DFT results

compound, space group, system, theory, remark, result
protonolysis reaction SnCl2(g) + HBr(g) → SnBrCl(g) + HCl(g), -, -, ωB97M-V//ωB97X-D3(BJ), -, Eckart-barrier tunneling enhancement factor at the highest saddle point at 100 °C 1; Eckart-barrier tunneling enhancement factor at the highest saddle point at 200 °C 1; Eckart-barrier tunneling enhancement factor at the highest saddle point at 300 °C 1; Eckart-barrier tunneling enhancement factor at the highest saddle point at 400 °C 1
a-In-Zn-O (cation ratio In:Zn = 1:1), -, "In atom (bonded to 5 O; 2.96 Å from the defect) at an O vacancy holding one H (charge +1; as H on metal; the missing O was bonded to 1 In and 3 Zn; nearest metals Zn at 2.0 Å, In at 2.2 Å, Zn at 2.3 Å, In at 3.0 Å and Zn at 3.1 Å)", r2SCAN meta-GGA, "not checked against measurements; a learned potential made the glass; includes a lasting rearrangement of the glass; without the cell's charged background, about 0.2 eV higher per unit of positive charge; with the core hole its sign may differ", "In 1s binding energy shift in the initial-state approximation, relative to the In mean in the pristine film -0.01 eV; defect-induced initial-state shift in the In 1s binding energy of the same atom 0.11 eV"
In at the coincidence boundary between Mo (110) and TiN (001), -, "area per solute 0.84 nm², supercell with 12:10 surface cells, rotation angle 26.2°, in-plane strains in TiN of -1.9% and -4.1%", DFT (PBEsol), "the same calculation in r2SCAN missed its lab check; an idealized interface, with no sites tried inside the TiN; the fracture surfaces are metastable", "change in Griffith work of interfacial separation per solute atom (Rice-Wang, negative if embrittling), solute on the molybdenum fracture surface -2.06 eV"
interstitial O near the interface of amorphous HfO2 on amorphous In2O3, -, "2.5 Å into the amorphous HfO2 from interface 1, bonded to 2 Hf + 1 O at charge +2, bonded to 3 Hf at charge -2", HSE06 hybrid DFT, one site in one model; its depth differs with its charge; this method missed its lab check, "spacing of the (q/q−1) and (q+1/q) charge transition levels, U_eff = ε(q/q−1) − ε(q+1/q), at q = +1 -0.87 eV"
β-Si3N4(0001) with 6.0 F and 6.0 NH per nm², -, "Cl atom (bonded to Al; one of 3 alike) of intact adsorbed AlCl3, coverage 0.67 per nm²", HSE06 ΔSCF on r2SCAN+rVV10 geometries, "its lab check passed, but had no case like this", "Cl 2p3/2 core ionization energy (relative to the vacuum level of the surface with no adsorbate, calibrated using one experimental peak) 204.61 eV"
zinc-blende CdTe, F-43m, "Pb on Cd's site, net spin 0 μB at charge +2 and 1 μB at charge +1", DD-r2SCAN, such values missed their lab check, "PL FWHM (0 K, electron capture, initial charge +2) 0.16 eV"
a free-standing (010) film of 6 cation layers cut from antipolar orthorhombic (Pbca) HfO2, -, "indexed on a 10.0 × 5.2 × 5.0 Å cell, with 2 HF taken up on each face per 50 Å² cell", PBEsol on r2SCAN+rVV10 geometries, not checked against measurements; the bare film is only metastable, binding energy per adsorbed HF relative to the pristine film (negative for favorable binding) -2.592 eV
a-In-Zn-O (cation ratio In:Zn = 2:1), -, "O atom (bonded to 3 In and 1 Zn; 2.68 Å from the defect) at an O vacancy (charge +2; the missing O was bonded to 4 In; nearest metals In at 2.1 Å, In at 2.3 Å, In at 2.5 Å, In at 2.6 Å and In at 3.3 Å)", HSE06 on r2SCAN geometries, such values missed their lab check; a learned potential made the glass, C_Q(¹⁷O) 4.99 MHz
glassy Nb2O5, -, "reaction Nb-O + NH3 → Nb-NH2 + H-O of one molecule with one Nb-O bond, attack at the Nb of one NbO7 unit, 2.05 Å bond taken as typical, leaving O shared by 2 Nb with a bridging angle of 110°", rev-vdW-DF2 on r2SCAN+rVV10 geometries, "barely checked against measurements; a learned potential made the glass; other bonds change too; probably about 0.2 eV too low, to judge by coupled cluster on molecules; the search is unsure in glasses with a metal; includes the molecule's move from another atom, where it may react more easily; the attacked bond doesn't fully break", activation barrier ΔE‡ referenced to the molecule's most stable precursor state at the bond 2.04 eV
the transition state of the gas-phase protolysis TiCl4 + CH3SH → Ti(CH3S)Cl3 + HCl, -, singlet path, ωB97X-D3(BJ), -, Ti-Cl distance (breaking bond) 2.67 angstrom; Mayer bond index of the breaking Ti···Cl bond 0.48; H-S distance (breaking bond) 1.74 angstrom; Mayer bond index of the breaking H···S bond 0.33; length of the forming Ti–S bond 2.38 angstrom; Ti–S Mayer bond order (forming bond) 0.91
"initially bare cubic TaN(100), after adsorbing 5.2 F per nm²", -, "reaction HF(g) → F(surface) + 1/2 H2(g), 0.77 nm² cell", rev-vdW-DF2//r2SCAN+rVV10, not checked against measurements; r2SCAN+rVV10's magnetism here may be an artefact; the starting surface has a lower form, mean energy of reaction for building up this coverage from zero -1.82 eV
N vacancy with added O near the interface of Si3N4 on the polar faces of Al0.25Ga0.75N, -, "within Al0.25Ga0.75N at 3.9 Å from interface 1, formed by Si3N4 and the metal-polar (0001) surface of Al0.25Ga0.75N", HSE06 hybrid DFT, one site in one model; one charge is only metastable; this method missed its lab check, thermodynamic charge-state transition energy (+1/0) from the valence band top of Al0.25Ga0.75N 3.86 eV; thermodynamic charge-state transition energy (+1/-1) from the valence band top of Al0.25Ga0.75N 3.82 eV; thermodynamic charge-state transition energy (0/-1) from the valence band top of Al0.25Ga0.75N 3.78 eV